Computed values

With transition-state theory on HSE06-D3(BJ)//r²SCAN+rVV10, we obtain for the reaction H* + H* → H2(g) (recombinative desorption) at two top atoms that surface each other across a trough (Si-H and Si-H) on H-covered Si(110) (1.25 nm² cell) (remark: r2SCAN+rVV10 missed its lab check on barriers) a log10 of the rate constant of crossing the barrier in s⁻¹ (400 °C) of -2.8, a log10 of the rate constant of crossing the barrier in s⁻¹ (600 °C) of 1.2, a log10 of the rate constant of crossing the barrier in s⁻¹ (800 °C) of 3.7 and a log10 of the rate constant of crossing the barrier in s⁻¹ (1000 °C) of 5.5.

Calculations on the etch step (*O)3SiF + HF(g) + HF(g) → (*O)2SiF2 + *OH + HF(g) (HF breaking the Si-O back bond, with a second HF as the proton's relay) on amorphous SiO2 with 1.4 free OH per nm² (at the Si that starts bonded to F at 1.58, O at 1.62, O at 1.64 and O at 1.66 Å, whose 1.66 Å bond breaks, 1.45 nm² cell) with transition-state theory on r²SCAN+rVV10 (remark: this method missed its lab check on barriers; a lower adsorbed state, with the proton already passed, may exist; one patch of a glass that a learned potential made; one site of one small amorphous model; the surface is metastable, as it has a lower form) yield a log10 of the rate constant of crossing the barrier in s⁻¹ (from the adsorbed state, 25 °C) of -2.1, a log10 of the rate constant of crossing the barrier in s⁻¹ (from the adsorbed state, 250 °C) of 4.3 and a log10 of the rate constant of crossing the barrier in s⁻¹ (from the adsorbed state, 600 °C) of 7.6.